DFT results

When the recoil ejection of SiCl from the surface of Si₀.₅Ge₀.₅(100)-(2×1) fully H-terminated on the dimers, with 1.6 Cl per nm² on former H sites (kick along the outward normal to the group SiCl as a whole, which has 3 Si-Ge bonds to the surface and whose Si lies 1.94 Å below the highest atom, 1.22 nm² cell at 0 K, one trajectory after a recoil of 8.05 eV) is calculated with r2SCAN molecular dynamics, the restoring force on SiCl at 128.97 fs is 0.67 eV/Å and the restoring force on SiCl at 166.37 fs is 0.40 eV/Å.